DFT results

We ran r²SCAN+rVV10 on an isolated slab with 6 metal-atom layers built from bulk P42/nmc HfO2 in the (001) orientation (indexed on a 3.6 × 3.6 × 5.2 Å cell, with 1 HF taken up on each face per 25 Å² cell) (remark: not checked against measurements; the film left that phase as it relaxed, and what it became depends on the search; sensitive to the arrangement of H) and found that its mean M–(μ_2-F) bond distance on the face with the higher vacuum energy level is 2.11 Å, its average Bader charge of F bonded to 2 cations at the surface with the higher vacuum level is -0.75 e, its mean M–(μ_2-O) bond distance on the face with the higher vacuum energy level is 1.98 Å, its average Bader charge of O bonded to 2 cations at the surface with the higher vacuum level is -1.22 e, its mean M–(μ_3-O) bond distance on the face with the higher vacuum energy level is 2.08 Å and its average Bader charge of O bonded to 3 cations at the surface with the higher vacuum level is -1.31 e. We ran r²SCAN+rVV10 on a free-standing (001) film of 4 cation layers cut from polar orthorhombic (Pca21) Hf0.5Zr0.5O2 (polar axis c, Hf and Zr in alternate planes, with 2 × (O replaced by 2 F) on each face per 26 Å² cell, faces named by its polarization as cut) (remark: not checked against measurements; the film left that phase as it relaxed, and what it became depends on the search) and found that its average bond length of 2-fold coordinated F at the negative polar surface is 2.11 Å, its ⟨q_Bader⟩ of F bound to 2 cations at the P− face is -0.75 e, its average bond length of 3-fold coordinated O at the negative polar surface is 2.07 Å and its ⟨q_Bader⟩ of O bound to 3 cations at the P− face is -1.29 e. When an isolated slab with 6 metal-atom layers built from bulk P21/c ZrO2 in the (010) orientation (with 1 × (O replaced by 2 F) on each face per 27 Å² cell) is calculated with r²SCAN+rVV10 (remark: not checked against measurements), the ⟨dM–F⟩ for surface μ_2-F is 2.13 Å, the average Bader charge of 2-fold coordinated surface F is -0.76 e, the ⟨dM–O⟩ for surface μ_2-O is 1.97 Å, the average Bader charge of 2-fold coordinated surface O is -1.18 e, the ⟨dM–O⟩ for surface μ_3-O is 2.17 Å and the average Bader charge of 3-fold coordinated surface O is -1.32 e.